[DFT-r2SCAN] NbHfC2 [P63/mmc]: formation energy = -0.79 eV/atom
[r2SCAN, Reuss's bound at 300 K] CaB2C14 [Cmm2]: Reuss bulk modulus at 300 K by r2SCAN = 14.1 GPa
[r2SCAN+U] Na4SrFe3P4O16 [Pm]: shear modulus = 39 GPa, Young's modulus = 101 GPa
[DFT-r2SCAN] SrCaGeTa4Si7O28 [P1]: volume = 14.3 Å³/atom